Calculations on Mn4HgSeTe4 in I-4 with r²SCAN (remark: not the ground state) yield a largest spin moment on one atom of 4.533 μB.
With PBEsol, we obtain for Ga3B4P7 in I-4m2 (at 1.5 GPa) a volume of 14.7 Å³/atom.
With PBEsol, we obtain for Cs2Pb2STe2 in C2/m an elastic Debye temperature of 79.94 K.
With HSE06, we obtain for Cu4Sn in I4/m (+1.6% biaxial strain in the (001) plane, other dimensions held) a theoretical band gap of 0.00 eV.
Calculations on Sr2Zn3HgAl4 in Amm2 with HSE06 yield a theoretical band gap of 0.00 eV.
Calculations on SrAl2C2 in P-3m1 with PBEsol yield a hole mass (harmonic mean over directions) of 0.452 m_e, a shear modulus (Hill average) of 104.8 GPa, a Young's modulus (Hill average) of 244.1 GPa, an elastic constant C11 of 269.1 GPa and an elastic constant C12 of 51.59 GPa.
With LDA, we obtain for BAl3P3As in Pm a bulk modulus of 94 GPa.
With PET-OMat-S (machine-learned potential), we obtain for RuNiGe2 in Fm-3m a volume of 13.8 Å³/atom.
With HSE06, we obtain for CsAlSe3 in Cc (+1.6% biaxial strain in the (001) plane) a lowest optical phonon at the zone centre (negative if imaginary) of 18.64 cm⁻¹.
Calculations on Y3PdAl5 in P-62m with r²SCAN yield a resistivity at 300 K of 23.6 μΩ cm.
With PET-OMat-S (machine-learned potential), we obtain for CuHg2GaTeS3 in Cm a shear modulus (Hill average) of 21.18 GPa, a Young's modulus (Hill average) of 55.93 GPa, a highest zone-centre vibration of the computed cell of 296.4 cm⁻¹, an energy of mixing from CuHg2GaTe4 and CuHg2GaS4 in the I-42m structure of 21.50 meV/atom, a Poisson's ratio (Hill average) of 0.320 and a longitudinal speed of sound in a polycrystal of 3.564 km/s.
Calculations on MgCdGe2P4 in I-4 with HSE06 yield a theoretical smallest direct gap of 2.178 eV.